- silicon-doped InAs (F-43m) with a dopant concentration of 6.6×10²⁰ atoms/cm³ (3.7% of the arsenic replaced), ordered neutral dopants, lattice constants fixed at pristine r2SCAN+rVV10 values: DFT-r2SCAN (remark: the same calculation in HSE06 missed its lab check) spin-orbit-induced change in the Drude effective mass of the dopant-free host with the same number of holes in rigid bands 23 %
- near-interface N_O with added F in a-SiO2/a-InGaZnO4 (model 2), within non-crystalline InGaZnO4, 3.5 Å from interface no. 1: DFT-r2SCAN (remark: one site in one model; includes a wider rearrangement of the stack; an unsure charge correction; not checked against measurements) binding energy (positive if bound) relative to interstitial F 7.0 Å into the amorphous InGaZnO4, Fermi level at the VBM of amorphous InGaZnO4 5.68 eV, Eb(F) referenced to F interstitial 7.0 Å inside a-InGaZnO4, bound > 0, EF = midgap of a-InGaZnO4 2.61 eV